| compound | symmetry | theory | calculated E$_{g}$ [eV] |
|---|---|---|---|
| Y$_{7}$RhS$_{5}$ | Cmcm, no. 63 | DFT (r2SCAN) | 0.00 |